Calculated properties

initially bare rutile GeO2(110), after replacing 3.7 O per nm² by 2 F each, 1.07 nm² cell / r2SCAN+rVV10 (remark: from a provisional projection; sensitive to the slab's thickness) / ICOHP(F-Ge), mean for added F bonded to 1 Ge -7.55 eV / avg. F-Ge bond order from ICOBI, added F on 1 Ge 0.64
H-passivated Ge(111) (one H per top Ge atom) in which 0.8 H/nm² have been swapped for F, 1.25 nm² cell / r2SCAN+rVV10 (remark: from a provisional projection) / ICOHP(F-Ge), mean for added F bonded to 1 Ge -6.56 eV / avg. F-Ge bond order from ICOBI, added F on 1 Ge 0.64